amorphous SiO2 with 4.1 OH per nm², reaction O-H* + HfCl4 → O-HfCl3* + HCl at a full inhibitor layer of 2,2,6,6-tetramethyl-3,5-heptanedione (enol) (bound by Hthd + OH* → C11H19O2* + H2O; 1.4 per nm²), less one molecule per cell,, 1.45 nm² cell, gas at 10 Pa by transition-state theory on HSE06-D3(BJ)//r2SCAN+rVV10 (remark: not checked against measurements; one patch of a glass that a learned potential made; the slab has a lower form; with estimated vibrations) → log10(net TOF / s⁻¹) at 150 °C, without competing reactions 4.2, log10(net TOF / s⁻¹) at 250 °C, without competing reactions 4.1, log10(net TOF / s⁻¹) at 350 °C, without competing reactions 4.1